DFT results

r2SCAN run on Ni2AuInSb (space group P3m1) finished: volume per atom = 17.0 A^3/atom
r2SCAN run on Sc3SiN (space group P4/mbm, no. 127) finished: volume per atom = 16.3 A^3/atom
PBEsol run on Ca3Cu7MgZn (space group R-3m) finished: volume per atom = 16.5 A^3/atom
HSE06 run on HfTiZr6Pd4 (space group I4mm) finished: volume per atom = 19.4 A^3/atom
PET-OMat-S (machine-learned potential) run on TaV3Pd4 (space group I4mm, no. 107) finished: volume per atom = 15.0 A^3/atom
r2SCAN run on Sr4Zn (space group I4/m, no. 87) finished: volume per atom = 44.6 A^3/atom
SevenNet-l3i5 (machine-learned potential) run on BaPd2Ga (space group Pmmn, no. 59) finished: volume per atom = 24.5 A^3/atom
PBEsol run on Ta2NbVN4 (space group P-6m2, no. 187) finished: volume per atom = 10.1 A^3/atom
MACE-MPA-0 (machine-learned potential) run on AuSn2Bi (space group R3m, no. 160) finished: volume per atom = 28.1 A^3/atom
PBEsol run on Fe2Co2Pd4As3P (space group Fmm2, no. 42) finished: volume per atom = 13.2 A^3/atom
PBEsol run on MgYAl (space group P-62m, no. 189) finished: volume per atom = 23.1 A^3/atom
mBEEF run on V14PdIr (space group Pm-3m, no. 221) finished: volume per atom = 13.2 A^3/atom